Simulation summary

4H-GaSb [P63mc], (11-20) surface; DFT (r2SCAN); surface energy γ 0.52 J/m^2